Within PBEsol on r2SCAN+rVV10 geometries, a freestanding (111)-oriented Hf0.5Zr0.5O2 thin film 10 cation layers thick, cut from the ferroelectric orthorhombic Pca2_1 phase (polar axis c, Hf and Zr in alternate planes, with 1 × (OH⁻ added on the positive face and H⁺ added on the negative face) per 45 Å² cell) (remark: not checked against measurements) is found to have an E_surf (mean of both faces, relative to the crystal and free H2O at 0 K) of 0.97 J/m2, a ΔE vs. bulk m-phase (P21/c) and free H2O at 0 K of 192.2 meV per cation, a bulk energy of the parent phase with respect to monoclinic P21/c bulk of 55.2 meV per cation and an adsorption energy ΔE_ads of H2O on the bare slab, normalized per pair of surface charges added (negative if stabilizing) of -3.005 eV.
Within LDA on r2SCAN+rVV10 geometries, a freestanding (111)-oriented HfO2 thin film 10 cation layers thick, cut from the ferroelectric orthorhombic Pca2_1 phase (polar axis c, with 1 × (OH⁻ added on the positive face and H⁺ added on the negative face) per 45 Å² cell) (remark: not checked against measurements) is found to have an E_surf (mean of both faces, relative to the crystal and free H2O at 0 K) of 1.17 J/m2, a ΔE vs. bulk m-phase (P21/c) and free H2O at 0 K of 212.8 meV per cation, a bulk energy of the parent phase with respect to monoclinic P21/c bulk of 48.6 meV per cation and an adsorption energy ΔE_ads of H2O on the bare slab, normalized per pair of surface charges added (negative if stabilizing) of -3.879 eV.
The (5 -1 1) facet of Co (space group Fm-3m, No. 225) (unreconstructed, vicinal to (100)) was studied in r2SCAN+rVV10 on rescaled PBEsol geometries (remark: not checked against measurements), where its E_surf equals 3.02 J/m2.
a substrate-free ZrO2 film 6 cation layers thick, cut parallel to the (100) plane of the non-polar Pbcn crystal (indexed on a 5.0 × 5.6 × 5.2 Å cell, with 1 HF taken up on each face per 29 Å² cell) was studied in PBEsol on r2SCAN+rVV10 geometries (remark: not checked against measurements; the Pbcn crystal isn't quite a minimum), where its E_surf (mean of both faces, relative to the crystal and free HF at 0 K) equals 0.46 J/m2 and its ΔE vs. bulk m-phase (P21/c) and free HF at 0 K equals 299.5 meV per cation.